Computed values

According to DFT (r2SCAN), IrAsTe in P213 has an energy spacing of the two uppermost valence bands of 0.24 eV.
At the DFT (r2SCAN) level, HgAuO₂ in P1̄ shows an energy spacing of the two uppermost valence bands of 0.50 eV.
At the DFT (r2SCAN) level, Ca₄OCl₆ in P6₃mc shows an energy spacing of the two uppermost valence bands of 0.00 eV.
At the r2SCAN+rVV10 level, C₈H₂₄AlGe₂P in P1̄ shows an energy spacing of the two uppermost valence bands of 0.36 eV.
At the DFT (r2SCAN) level, Li₂BeGeSe₄ in I4̄ shows an energy spacing of the two uppermost valence bands of 0.18 eV.
According to DFT (r2SCAN), RaPbZrTiO₆ in P4mm has an energy spacing of the two uppermost valence bands of 0.71 eV.
According to DFT (r2SCAN), Fr₂ZnF₄ in I4/mmm has an energy spacing of the two uppermost valence bands of 0.16 eV.
According to r2SCAN+rVV10, C₁₈H₁₆N₂ in P1̄ has an energy spacing of the two uppermost valence bands of 0.06 eV.
At the DFT (r2SCAN) level, AgCuS in Cmcm shows an energy spacing of the two uppermost valence bands of 0.19 eV.
According to DFT (r2SCAN), Cs₂SnF₄ in Cmcm has an energy spacing of the two uppermost valence bands of 1.56 eV.
At the r2SCAN+rVV10 level, Sr3Al2Bi4 in C2/c shows an energy spacing of the two uppermost valence bands of 0.53 eV.
According to DFT (r2SCAN), La₃Ti₂TaO₁₁ in Pmc2₁ has an energy spacing of the two uppermost valence bands of 0.00 eV.
According to r2SCAN+rVV10, Mg₂Sn₂As₃P in C2 has an energy spacing of the two uppermost valence bands of 0.04 eV.
At the r2SCAN+rVV10 level, NaCaBrCl2 in P21/m shows an energy spacing of the two uppermost valence bands of 0.00 eV.
According to r2SCAN+rVV10, BP₂H₅ in P1 has an energy spacing of the two uppermost valence bands of 1.41 eV.
According to DFT (r2SCAN), SrSnGeO₅ in C2/c has an energy spacing of the two uppermost valence bands of 0.19 eV.
At the r2SCAN+rVV10 level, Ca₂SbAt in R3̄m shows an energy spacing of the two uppermost valence bands of 0.00 eV.
At the r2SCAN+rVV10 level, Ba2MgSnS5 in Cmc21 shows an energy spacing of the two uppermost valence bands of 0.00 eV.
According to DFT (r2SCAN), Ca₃C₃Se in Cmmm has an energy spacing of the two uppermost valence bands of 0.37 eV.
According to r2SCAN+rVV10, Tl₂HgGeSe₄ in I4̄2m has an energy spacing of the two uppermost valence bands of 0.69 eV.
At the r2SCAN+rVV10 level, RbNa₂BS₃ in Pmmn shows an energy spacing of the two uppermost valence bands of 0.03 eV.
According to r2SCAN+rVV10, C₂₈H₂₀N₂ in P1̄ has an energy spacing of the two uppermost valence bands of 1.12 eV.
At the r2SCAN+rVV10 level, LiNd₅Se₈ in I4̄ shows an energy spacing of the two uppermost valence bands of 0.00 eV.
At the DFT (r2SCAN) level, Ba₂(OH)₂ICl in P3m1 shows an energy spacing of the two uppermost valence bands of 0.00 eV.